DFT results

According to PET-OMat-S (machine-learned potential), LiNbO3-type GaFeO₃ (remark: not the ground state; doubtful: the cell and its end members may not have kept one structure) has an energy of mixing ΔE_mix (reference states: Fe₂O₃ and Ga₂O₃, both in space group R-3c) of 0.009 meV/atom.